With r²SCAN, we obtain for BaSr3O4 [Pm-3m, #221] a heat of formation of -2.88 eV per atom.
As measured, CaC2 (C11, I4/mmm) has a formation enthalpy of -59.8 kJ/mol (298 K). Calculations on CaC2-II [C2/c, #15] with r²SCAN yield a heat of formation of -0.13 eV per atom.
With r²SCAN, we obtain for CsLi(NH2)2 [P6222, #180] a heat of formation of -0.51 eV per atom.
Calculations on AsF3 [P31c] with r2SCAN+D4 yield a heat of formation of -2.26 eV per atom.